Simulation summary

When Nb-for-Zr substitution in a freestanding 1T-phase ZrS2 monolayer is calculated with DFT-HSE06 (remark: such values missed their lab check), the transition level above valence band (+1/0) is 1.19 eV, the transition level below conduction band (+1/0) is 0.87 eV, the transition level relative to the vacuum level (+1/0) is -5.92 eV, the transition level above valence band (0/-1) is 1.77 eV, the transition level below conduction band (0/-1) is 0.28 eV and the transition level relative to the vacuum level (0/-1) is -5.34 eV. When the reaction SiH2Cl2(g) → SiHCl2* + H* (dissociative adsorption) at the two atoms of one dimer (bare Si and bare Si) on clean Si(001)-(2×1) with one Sb substituted at the closest like top-layer site that is not bonded to the reaction site (surface cell area 2.36 nm²) is calculated with transition-state theory on rev-vdW-DF2//r²SCAN+rVV10 (remark: r2SCAN+rVV10 missed its lab check on barriers), the log10 of the rate of crossing the barrier in s⁻¹ (from the gas at 1 Torr, per free site, 400 °C) is 1.8, the log10 of the rate of crossing the barrier in s⁻¹ (from the gas at 1 Torr, per free site, 600 °C) is 1.7, the log10 of the rate of crossing the barrier in s⁻¹ (from the gas at 1 Torr, per free site, 800 °C) is 1.7, the log10 of the rate of crossing the barrier in s⁻¹ (from the gas at 1 Torr, per free site, 1000 °C) is 1.7, the log10 of the rate constant of crossing the barrier in s⁻¹ (from the adsorbed state, 400 °C) is 10.2 and the log10 of the rate constant of crossing the barrier in s⁻¹ (from the adsorbed state, 600 °C) is 10.6. When TS3 (aqueous Si–N cleavage by OH⁻, Si(NH2)3-N(CH3)2 cluster model of SiCN) (3 further explicit waters, etchant at 1 mol/L, associative path; at this point: Si-N breaks) is calculated with B3LYP-D4/C-PCM, the Si-N distance (bond to the leaving group) is 2.525 Å and the magnitude of the imaginary frequency is 93 cm-1. When CO adsorbed on Si(100)-(2×1), with one F on each dimer atom (coverage 0.85 per nm², intact) is calculated with RPBE-D3//r²SCAN+rVV10 (remark: not checked against measurements; at best metastable, as a reacted form is lower in r2SCAN+rVV10), the adsorption energy (negative if bound) is -0.16 eV. We ran PBE0-D3(BJ) on gaseous TiCl3(OSiMe3) and found that its dipole moment is 3.93 D, its HOMO energy is -8.79 eV, its calculated HOMO-LUMO gap is 5.93 eV, its zero-point energy is 314.4 kJ/mol, its standard entropy at 298 K is 536 J/(mol K) and its harmonic wavenumber of the strongest infrared band is 1007 cm-1. We ran DFT-r2SCAN on an O atom (bonded to 1 In, 1 Ga and 1 Zn; 2.87 Å from the defect) at an O vacancy (charge +2; the missing O was bonded to 1 In, 1 Ga and 2 Zn; nearest metals In at 2.4 Å, Zn at 2.5 Å, Zn at 2.8 Å, Ga at 3.0 Å and Ga at 3.3 Å) in amorphous In-Ga-Zn oxide (In:Ga:Zn = 1:3:2) (remark: such values missed their lab check; a learned potential made the glass) and found that its quadrupole coupling C_Q of ¹⁷O is 4.86 MHz and its field-gradient asymmetry η is 0.34. We ran TASK on r²SCAN geometries on Bi-doped 4H-SiC (P6₃mc, 3.0×10²¹ cm⁻³, 6.25% of C sites substituted) (dopants: neutral and periodic, site: hexagonal, neighbors: 4 Si, lattice: undoped r2SCAN, site symmetry: 3m, SOC: off) (remark: not checked against measurements; another form is close in energy, and other methods may prefer it; the valence band edge is ill-defined) and found that its calculated mean energy of the second-lowest majority-spin impurity band in the gap (above the valence band edge) is 1.22 eV, its calculated bottom of the second-lowest majority-spin impurity band in the gap (above the valence band edge) is 0.36 eV, its calculated top of the second-lowest majority-spin impurity band in the gap (above the valence band edge) is 2.34 eV, its filling of the second-lowest majority-spin impurity band in the gap is 97 %, its share on Bi of the second-lowest majority-spin impurity band in the gap is 33 % and its share on Bi's neighbors of the second-lowest majority-spin impurity band in the gap is 23 %. When the cyclo[CH2CH2CH2CH2CH2CH2] surface species on iridium (111) is calculated with optB88-vdW//rev-vdW-DF2 (remark: the same calculation in rev-vdW-DF2 missed its lab check), the adsorption energy (negative if bound) is -0.79 eV and the formation energy (against CH4(g) and H2(g)) is 3.03 eV. When the Mg(Ga)–H(i) pair in β-gallia (charge +1, spin 1/2, on the Ga site with 6 O at a mean 2.00 Å, about C1 symmetry, nucleus: Mg with 6 O at 1.97 to 2.18 Å, part of the defect, 2.13 Å from the atom with the most spin) is calculated with DFT-HSE06, the quadrupole coupling eQVzz/h of ²⁵Mg is -10.1 MHz, the field-gradient asymmetry η is 0.63, the net spin on the atom (in its Voronoi cell) is -0.004 electrons, the net s spin on the atom (in its PAW sphere) is -0.001 electrons and the net p spin on the atom (in its PAW sphere) is -0.001 electrons. We ran one-shot HSE06 on r²SCAN+rVV10 orbitals and geometries on a slab model of the orthorhombic Pca21 ZrO2 (110) surface (free-standing, 8 cation layers) (c-axis polarization, 1 NH3 added to each side of the slab, in-plane cell area 37 Å²) (remark: this method missed its lab check; sensitive to the arrangement of H; the k-mesh can miss a band edge) and found that its ionisation energy (from the bulk band edge, mean of both faces) is 6.86 eV. We ran DD-r²SCAN on Nb(Si) in β-trisilicon tetranitride (net spin moment: 1 μB for charge -2, 0 μB for charge -3) (remark: one charge is never the lowest (negative U); such values missed their lab check) and found that its relaxation energy (charge -2, from the geometry of charge -3) is 2.09 eV and its relaxation energy (charge -3, from the geometry of charge -2) is 1.02 eV. We ran DFT-r2SCAN on Te on C's site in 4H-SiC (space group P63mc) (on the 2a site with 4 Si neighbours at a mean 1.89 Å) (remark: this charge state isn't settled) and found that its Bader charge of the Te atom (defect charge +2) is -1.36 e and its Bader charge of the Te atom (defect charge 0) is -1.33 e.